DFT results

- yttrium-doped wurtzite AlN (33.3% of cation sites), (0001) film, -2% epitaxial strain, one Al32Y16N48 SQS supercell: r2SCAN+rVV10 mean in-plane Born effective charge of Al (plane normal to c) 2.60 e, Z*_33(Al), mean, with axis 3 along c 2.71 e, mean in-plane Born effective charge of Y (plane normal to c) 3.24 e, Z*_33(Y), mean, with axis 3 along c 3.32 e, mean in-plane Born effective charge of N (plane normal to c) -2.81 e, Z*_33(N), mean, with axis 3 along c -2.91 e
- scandium-doped wurtzite AlN (33.3% of cation sites), (0001) film, +2% epitaxial strain, one Al32Sc16N48 SQS supercell: r2SCAN+rVV10 mean in-plane Born effective charge of Al (plane normal to c) 2.64 e, Z*_33(Al), mean, with axis 3 along c 2.82 e, mean in-plane Born effective charge of Sc (plane normal to c) 2.98 e, Z*_33(Sc), mean, with axis 3 along c 3.33 e, mean in-plane Born effective charge of N (plane normal to c) -2.76 e, Z*_33(N), mean, with axis 3 along c -2.99 e
- polar Pca2₁ phase of HfO2 with 6.25 cat.% Al and compensating vacancies on 1.56% of O sites, (001) film, 0% epitaxial strain, one Hf30Al2O63 SQS supercell: r2SCAN+rVV10 mean BEC of Al 3.35 e, mean BEC of Hf 5.15 e, mean BEC of O -2.56 e
- lanthanum-doped wurtzite AlN (25% of cation sites), cell and ions relaxed to zero stress, single Al36La12N48 SQS cell: r2SCAN+rVV10 mean in-plane Born effective charge of Al (plane normal to c) 2.63 e, Z*_33(Al), mean, with axis 3 along c 2.72 e, mean in-plane Born effective charge of La (plane normal to c) 3.81 e, Z*_33(La), mean, with axis 3 along c 3.97 e, mean in-plane Born effective charge of N (plane normal to c) -2.93 e, Z*_33(N), mean, with axis 3 along c -3.03 e
- indium-doped wurtzite Al0.67Sc0.33N (8.33% of cation sites), cell and ions relaxed to zero stress, single Al28Sc16In4N48 SQS cell: r2SCAN+rVV10 mean in-plane Born effective charge of Al (plane normal to c) 2.65 e, Z*_33(Al), mean, with axis 3 along c 2.75 e, mean in-plane Born effective charge of Sc (plane normal to c) 2.99 e, Z*_33(Sc), mean, with axis 3 along c 3.26 e, mean in-plane Born effective charge of In (plane normal to c) 2.69 e, Z*_33(In), mean, with axis 3 along c 3.00 e
- P42/nmc tetragonal Hf0.5Zr0.5O2, Al on 6.25% of cation sites, compensating O vacancies on 1.56% of O sites, in-plane cell vectors of the polar phase's (001) plane scaled by -3% biaxial strain, own orientation of lowest energy, one special quasi-random Hf15Zr15Al2O63 cell: r2SCAN+rVV10 (remark: the tetragonal cell is distorted, and is tetragonal only on average) mean BEC of Al 3.23 e, mean BEC of Hf 5.18 e, mean BEC of Zr 5.31 e, mean BEC of O -2.60 e
- wurtzite-structure AlN containing 16.7 at.% calcium and 16.7 at.% zirconium relative to total cations, (0001) film, -2% epitaxial strain, one Al32Ca8Zr8N48 SQS supercell: r2SCAN+rVV10 mean in-plane Born effective charge of Al (plane normal to c) 2.62 e, Z*_33(Al), mean, with axis 3 along c 2.73 e, mean in-plane Born effective charge of Ca (plane normal to c) 2.21 e, Z*_33(Ca), mean, with axis 3 along c 2.24 e, mean in-plane Born effective charge of Zr (plane normal to c) 3.82 e, Z*_33(Zr), mean, with axis 3 along c 3.97 e
- wurtzite Al0.75Sc0.25N with substitutional Zn on 6.25% of cations, charge-compensated by N vacancies on 2.08% of the N sublattice, cell and ions relaxed to zero stress, single Al33Sc12Zn3N47 SQS cell: r2SCAN+rVV10 mean in-plane Born effective charge of Al (plane normal to c) 2.58 e, Z*_33(Al), mean, with axis 3 along c 2.72 e, mean in-plane Born effective charge of Sc (plane normal to c) 2.99 e, Z*_33(Sc), mean, with axis 3 along c 3.20 e, mean in-plane Born effective charge of Zn (plane normal to c) 1.77 e, Z*_33(Zn), mean, with axis 3 along c 1.63 e
- polar Pca2₁ phase of ZrO2 with 12.5 cat.% Al and 12.5 cat.% Ta, cell and ions relaxed to zero stress, single Zr24Al4Ta4O64 SQS cell: r2SCAN+rVV10 mean BEC of Al 3.40 e, mean BEC of Zr 5.34 e, mean BEC of Ta 6.19 e, mean BEC of O -2.60 e
- wurtzite AlN with Y on 16.7% of the cation sites, (0001) film at 0% biaxial strain, one quasi-random Al40Y8N48 cell: r2SCAN+rVV10 mean in-plane Born effective charge of Al (plane normal to c) 2.57 e, Z*_33(Al), mean, with axis 3 along c 2.70 e, mean in-plane Born effective charge of Y (plane normal to c) 3.21 e, Z*_33(Y), mean, with axis 3 along c 3.41 e, mean in-plane Born effective charge of N (plane normal to c) -2.68 e, Z*_33(N), mean, with axis 3 along c -2.82 e
- ZrO2, tetragonal, S.G. P42/nmc, cation sites 12.5% Al and 6.25% Mo, cell and ions relaxed to zero stress, single Zr26Al4Mo2O64 SQS cell: r2SCAN+rVV10 (remark: the tetragonal cell is distorted, and is tetragonal only on average) mean BEC of Al 3.30 e, mean BEC of Zr 5.36 e, mean BEC of Mo 6.22 e, mean BEC of O -2.58 e
- scandium-doped wurtzite AlN (8.33% of cation sites), (0001) film, +3% epitaxial strain, one Al44Sc4N48 SQS supercell: r2SCAN+rVV10 mean in-plane Born effective charge of Al (plane normal to c) 2.57 e, Z*_33(Al), mean, with axis 3 along c 2.76 e, mean in-plane Born effective charge of Sc (plane normal to c) 2.90 e, Z*_33(Sc), mean, with axis 3 along c 3.28 e, mean in-plane Born effective charge of N (plane normal to c) -2.59 e, Z*_33(N), mean, with axis 3 along c -2.81 e